First-principles data

r2SCAN predicts that YCo2Ge2 (Cmme) has a lattice parameter a of 5.669 angstrom, a unit cell dimension b of 5.670 angstrom and a lattice parameter c of 9.618 angstrom.

PBEsol gives Ir substituting for Co in Co2B (I4/mcm) (1 in 16) a lattice parameter a of 4.936 angstrom, a lattice parameter c of 4.235 angstrom, an average of the 15 shortest interatomic distances from the doping site of 2.496 angstrom and a per-atom volume change ΔV/V0 of 2.589 %.

r2SCAN gives Y2ScInN4 (R3m) a lattice parameter a of 3.372 angstrom and a lattice parameter c of 32.51 angstrom.

r2SCAN predicts that Sb substituting for P (next to 4 Al) in GaAl2P3 (P63mc) (1 in 18) has a lattice parameter a of 3.880 angstrom, a lattice parameter c of 19.18 angstrom, an average of the 4 shortest interatomic distances from the doping site of 2.589 angstrom and a per-atom volume change ΔV/V0 of 2.099 %.